DFT results

According to DD-PBE0 on HSE06 geometries, the V_C-Al_Si associate in 4H-SiC (No. 186) (4H polytype, charge -2, spin 1/2, on the hexagonal site of Si and the quasi-cubic site of C, about Cs symmetry, nucleus: Si with 3 C at 1.90 to 1.94 Å, with the most spin, mean of 2 alike) has a net spin within the atom's Voronoi cell of 0.239 electrons.